Calculations on Cu3Al4 (space group R-3m) with r2SCAN yield a formation energy from the elements of -0.11 eV per atom.
Calculations on CsClF6 (space group R-3m) with SG4 (remark: doubtful: it includes the strain energy of another functional's geometry) yield a formation energy from the elements of -1.24 eV per atom.